orthorhombic Al3Hf2Ti2 [Cmmm], scandium dopant on a hafnium site, 1 in 8 by r²SCAN → density of electronic states g(E) within roughly 0.4 eV on either side of the Fermi level 0.599 states/eV per atom
monoclinic Mg2Se3TeZn2 [Cm], sulfur dopant on a selenium site (next to 1 Mg and 3 Zn), 1 in 12 by HSE → calculated largest eigenvalue gap in the neighborhood of the Fermi level 2.408 eV, calculated gap between the highest occupied and lowest unoccupied levels 2.408 eV
rhombohedral As7Ga6In [R3], antimony dopant on an arsenic site (site 2 of 3), 1 in 14 by HSE (remark: doubtful: it includes the strain energy of another functional's geometry) → ΔE_sub 0.7 eV
alpha′-Ga2S3 [Cc], mercury dopant on a gallium site (site 1 of 2), 1 in 16 by GGA-PBEsol → ΔE_sub 2.2 eV
ZrPtSi [P63mc], Cu substituting for Pt, 1 in 12 by HISS → density of electronic states g(E) within roughly 0.4 eV on either side of the Fermi level 0.215 states/eV per atom
rhombohedral AlAsSZn [R3m], (11-20) surface plane, 3.9 Å film by r²SCAN → surface energy per unit area 0.5 J m⁻²
monoclinic BLaS3 [P21/m], (100) surface plane, 20.1 Å film by r²SCAN → ionization potential (IP) 5.8 eV
Cr2AgSe4 [I41/amd], Pd substituting for Ag, 1 in 4 by OFR2 → density of electronic states g(E) within roughly 0.4 eV on either side of the Fermi level 0.401 states/eV per atom, spin polarization around the Fermi energy 44.39 %, net spin magnetic moment per cell 20.88 μB, largest local spin magnetic moment μ_spin 2.909 μB
monoclinic S2Se2SnZr [C2/m], tellurium dopant on a selenium site (next to 1 Sn and 2 Zr), 1 in 8 by r2SCAN+D3(BJ) → ΔE_sub 0.7 eV
tetragonal AlBiLa6 [P4/mmm], neutral bismuth vacancy, 32-atom cell by r²SCAN → density of electronic states g(E) within roughly 0.4 eV on either side of the Fermi level 1.253 states/eV per atom
Co3Ni [Pmmn] by HSE → density of electronic states g(E) within roughly 0.2 eV on either side of the Fermi level 0.387 states/eV per atom, spin polarization around the Fermi energy -49.30 %, largest local spin magnetic moment μ_spin 2.075 μB
MgSnN2, (100) film, about 9 Å thick ({10-10} on the underlying hexagonal axes), with Pb for the outermost Sn by GGA-PBEsol → electron affinity 4.7 eV
tetragonal CuIn2MnS4 [I-42m], neutral sulfur vacancy, 32-atom cell by PBEsol+DMFT → maximum PM-phase persistent d-shell moment 4.503 μB, largest instantaneous d-electron local moment 4.547 μB
Ru2CuO6 [P42/mnm], (100) surface, 9.0 Å film by r²SCAN → calculated VBM–CBM gap 0.0 eV
rhombohedral AgCu8 [R-3], (10-11) surface plane, 15.1 Å film by r²SCAN → surface energy per unit area 1.8 J m⁻²
vysotskite (PdS) [P42/m], O substituting for S, 1 in 16 by r²SCAN → length of lattice vector a 6.424 Å, lattice parameter c 6.585 Å, average distance from the impurity site to the 4 nearest atoms 2.190 Å, change in average atomic volume -2.305 %
hexagonal GeNi6Zn2 [P-62m], neutral oxygen in an interstitial position, 27-atom cell, from the pure elements by GGA-PBEsol → E_f 0.5 eV
KAlTi2O6 [C2/c], (110) surface, 13.5 Å film by HSE → ionization potential (IP) 6.9 eV
Heusler AlCo2Ta, tin dopant on a tantalum site, 1 in 8 by r²SCAN → length of lattice vector a 5.928 Å, average distance from the impurity site to the 8 nearest atoms 2.606 Å, change in average atomic volume 0.364 %
monoclinic CHf6N5 [C2/m], (100) surface plane, 20.3 Å film by GGA-PBEsol → surface energy per unit area 1.5 J m⁻²
tetragonal MgScZr [P4/nmm], (100) surface plane, 8.0 Å film by HSE → density of electronic states g(E) within roughly 0.2 eV on either side of the Fermi level 0.916 states/eV per atom
trigonal Al2InP2Sb [P3m1] by DFT-LDA (remark: doubtful: it includes the strain energy of another functional's geometry) → ΔEf -0.3 eV atom⁻¹
trigonal MoP [P3m1], tantalum dopant on a molybdenum site, 1 in 18 by r2SCAN+SOC (remark: doubtful: it includes the strain energy of another functional's geometry) → ΔE_sub -0.4 eV
orthorhombic Co5Nb [Cmmm], (100) surface plane, 7.1 Å film by GGA-PBEsol → work function 4.6 eV
tetragonal AsO5Ta [P4/n], (100) surface plane, 13.3 Å film by HSE → surface energy per unit area 1.2 J m⁻²
orthorhombic Cr6PtRh5 [Immm] by DFT-LDA (remark: doubtful: the run may have ended in a false, metastable or unconverged electronic or spin state) → largest local spin magnetic moment μ_spin 0.000 μB
tetragonal Cu3Ir [P4/nmm], (100) surface plane, 8.0 Å film by DFT-LDA → calculated VBM–CBM gap 0.0 eV
BaGa3, slab cut parallel to the (10-11) plane, about 7 Å thick, with Ge for the outermost Ga by r²SCAN → density of electronic states g(E) within roughly 0.2 eV on either side of the Fermi level 0.319 states/eV per atom
trigonal Au3In4Sb2 [P3m1], neutral interstitial indium, 36-atom cell by r²SCAN → density of electronic states g(E) within roughly 0.4 eV on either side of the Fermi level 0.315 states/eV per atom
tetragonal BiCu2Pd9 [P4/mmm], nickel dopant on a palladium site (site 2 of 4), 1 in 18 by GGA-PBEsol → ΔE_sub 0.3 eV
triclinic Bi4Pb7Se13 [P-1] by r²SCAN → length of lattice vector a 4.255 Å, b 7.405 Å, lattice parameter c 23.88 Å
NbPtPd4 [Cmmm] by HSE → density of electronic states g(E) within roughly 0.4 eV on either side of the Fermi level 0.467 states/eV per atom